Computed values

1. RuRh (C2/m, monoclinic): DFT (r2SCAN) smallest interatomic separation 2.638 angstrom
2. NiCu6 (C2/m, monoclinic): DFT-PBE smallest interatomic separation 2.528 angstrom
3. PbSnS2 (C2/m, monoclinic): DFT-PBEsol smallest interatomic separation 2.864 angstrom
4. Au3CuSn4 (C2/m, monoclinic): DFT-PBEsol smallest interatomic separation 2.604 angstrom
5. AgCu2Al3 (P2/m): DFT (r2SCAN) smallest interatomic separation 2.588 angstrom
6. gudmundite (FeSbS): DFT-PBEsol smallest interatomic separation 2.180 angstrom
7. PtPdSe4 (P21/c, monoclinic): DFT-PBEsol smallest interatomic separation 2.400 angstrom
8. Cu2NI (C2, monoclinic): DFT-PBEsol smallest interatomic separation 1.834 angstrom
9. ordered Cd0.25Zn0.75O (Cm, monoclinic): DFT-PBEsol smallest interatomic separation 1.948 angstrom
10. ordered Hf0.5Ti0.5Se2 (P21/m, monoclinic): DFT (r2SCAN) smallest interatomic separation 2.562 angstrom
11. W4Mo (C2/m): DFT-PBEsol smallest interatomic separation 2.724 angstrom
12. InGaAlAs3 (Cm): DFT-PBEsol smallest interatomic separation 2.455 angstrom